crystal & space group & theory & bulk modulus K [GPa] \\
\hline
InGaSbAs & I212121, orthorhombic & SevenNet-0 (machine-learned potential) & 43 \\